{"formula": "monoclinic In₃BP₄", "sg": "Pm", "xc": "PBE", "E_form [eV per atom]": -0.03}